crystal & symmetry & case & functional & remark & result \\
\hline
rhombohedral W₄NbS₉Te & R3m & - & r2SCAN+D3(BJ) & - & density 7.345 g/cc; average nearest-neighbor distance 2.441 angstrom; a-axis length 3.235 angstrom; cell parameter along the c axis 93.11 angstrom; mean bond length between the Nb site and its 6 nearest neighbours 2.448 angstrom \\
orthorhombic Cu₂SiSe₃ & Cmc2₁ & - & LDA & doubtful & mh* (harmonic average over directions) 0.572 mₑ \\
monoclinic Pd₁₀VNb & C2/m & - & GGA-PBEsol & - & enthalpy of formation -0.29 eV/atom \\
triclinic C₁₀H₂₂MgN₄O₁₆P₄ & P-1 & - & r2SCAN+D3(BJ) & - & mh* (harmonic average over directions) 4.186 mₑ \\
SnZrO3 & P4mm & +1% uniaxial strain along [110], other dimensions held & rSCAN & - & mh* (harmonic average over directions) 0.554 mₑ \\
Mn4Fe3Ni & I4/mmm & - & GGA-PBEsol & - & lowest q = 0 optical phonon frequency ν_opt (minus sign if imaginary) 189.4 cm⁻¹ \\
orthorhombic CoPt₂W & Cmcm & under 2 GPa pressure & LDA & - & computed band gap 0.00 eV \\
triclinic Li₃NaO₄ & P-1 & P-1 site ordering, fraction of unlike pairs = 56% & HSE & doubtful: the cells may differ in a second way, such as a distortion that only some of them made, so their differences needn't come from the stated change & computed band gap 4.61 eV \\